DFT results

Mg2Ir5B2As (space group P4/mbm), F_B, sublattice concentration 1/12
functional: r²SCAN
remark: doubtful
substitutional energy: 1.12 eV

Zr2TaRh intermetallic (space group P4/mmm), (110)-oriented surface, 7.0-Å-thick slab
functional: vdW-DF3-opt2
remark: doubtful: it includes the strain energy of another functional's geometry
E_surf: 2.20 J m-2

MnTe4 (space group P4/mcc)
functional: HSE06
remark: not the ground state
theoretical bandgap energy: 0.00 eV

Ag2Cr2SiS6 (space group C2/m), (010)-oriented surface, 10.2-Å-thick slab
functional: PBEsol
remark: not the ground state
electron affinity: 4.77 eV

La2PtAu3Al4 intermetallic (space group P-4m2), neutral Au_La, 30-atom cell, chemical potentials of the pure elements
functional: PBEsol
E_form: 3.30 eV

Bi2Si3O9 (space group P63/m), Ti_Bi, sublattice concentration 1/4
functional: LDA
net magnetic moment of the simulation cell (spin only): 1 μ_B
highest spin moment of any atom: 0.712 μ_B

Fe3CoAl4 intermetallic (space group P4/mmm), In_Al (next to 4 Co and 4 Fe), sublattice concentration 1/16
functional: MACE-MPA-0 (machine-learned potential)
substitutional energy: 2.03 eV

magnesium zinc molybdenum oxide MgZn3Mo4O16 (space group C2)
functional: PET-OMAD-S (machine-learned potential)
atomic volume: 10.9 Å^3/atom

magnesium scandium nitride Mg2Sc6N (space group Fm-3m)
functional: HISS
theoretical bandgap energy: 0.00 eV

SrCa3Pt2Pd (space group R3m)
functional: PBEsol
DOS near EF (about ±0.4 eV): 0.311 states/eV per atom
Voigt–Reuss–Hill shear modulus: 24.06 GPa
Young's modulus (Voigt–Reuss–Hill average): 62.70 GPa
highest Gamma-point phonon wavenumber of the calculated cell: 214.6 cm^-1
excess enthalpy over a mechanical mixture of R-3m Ca4Pt2Pd and R-3m Sr4Pt2Pd: 1.339 meV atom⁻¹
Hill-averaged Poisson ratio: 0.303

strontium trisulfide (space group P-421m)
functional: PBEsol
electron effective mass m*: 0.53 mₑ

Ag4Al5 (space group P-1), Pd substituting for Ag (site 1 of 2), 1 in 16
functional: MS-PBEl
DOS near EF (about ±0.4 eV): 0.310 states/eV per atom

YbPt3 (space group Pm-3m)
functional: PET-OMat-S (machine-learned potential)
bulk modulus: 175 GPa

Be3ZnTe4 (space group P-43m), Ga substituting for Be, 1 in 12
functional: r²SCAN
substitutional energy: 1.36 eV

MgCu5Ga2 intermetallic (space group P4/mmm), neutral Cu_Ga (8-fold site), supercell of 32 atoms
functional: HSE06
DOS near EF (about ±0.4 eV): 0.225 states/eV per atom

CuClI (space group C2/m), sheet, 2 layers
functional: LDA
DOS near EF (about ±0.2 eV): 0.624 states/eV per atom

Au5AgGa (space group P4/mmm), neutral Ag vacancy, 28-atom cell
functional: HSEsol
DOS near EF (about ±0.4 eV): 0.266 states/eV per atom

B2 ZnZr, neutral O_i, 32-atom cell, Zr-rich growth conditions
functional: MACE-MPA-0 (machine-learned potential)
E_form: -3.46 eV

hafnium zirconium oxide Hf3Zr3O2 (space group P1)
functional: MS-PBEl
remark: doubtful: it includes the strain energy of another functional's geometry
excess enthalpy over a mechanical mixture of R-3c Zr3O and R-3c Hf3O: 2.944 meV atom⁻¹

Mg3Pd intermetallic, (11-20)-cut slab, ~12 Å thick, outermost Mg replaced by Li
functional: PBEsol
remark: doubtful
DOS near EF (about ±0.2 eV): 0.422 states/eV per atom

Sc4RhInGa2 intermetallic (space group R-3m), (10-10)-oriented surface, 4.1-Å-thick slab
functional: PBEsol
E_surf: 1.45 J m-2

V5B2P (space group I4/mcm), neutral H_i, supercell of 32 atoms
functional: vdW-DF-cx
DOS near EF (about ±0.4 eV): 0.383 states/eV per atom

potassium sodium copper arsenide K3NaCu2As2 (space group Pm), neutral As_i, supercell of 32 atoms
functional: r²SCAN
net magnetic moment of the simulation cell (spin only): 1 μ_B
highest spin moment of any atom: 0.167 μ_B

strontium tin fluoride SrSnF6 (space group Fm-3m), Ga_Sn, sublattice concentration 1/4
functional: WC
theoretical width of the largest electronic gap close to EF: 5.365 eV
theoretical occupied-unoccupied gap: 0.000 eV